Calculated properties

1. tetragonal InPd6V (space group P4/mmm, tetragonal), at 2.5 GPa: MACE-MPA-0 (machine-learned potential) mean atomic volume 15.5 A^3/atom
2. cubic BiTiBaNaO6 (space group F-43m, cubic), +0.5% biaxial strain in the (001) plane: DFT (PBEsol) (remark: doubtful) electron effective mass m* 0.35 m_e
3. sigma-phase AlTa2, +3.6% biaxial strain in the (110) plane: DFT (r2SCAN) relative change in the (110) interplanar spacing -2.467 %
4. CuAl2-type dimolybdenum boride, +0.5% biaxial strain in the (001) plane: DFT (PBEsol) electronic density of states near the Fermi level (within about 0.2 eV) 0.711 states/eV per atom, strain energy 0.958 meV per atom, average in-plane normal stress (+ tensile, − compressive) 2.550 GPa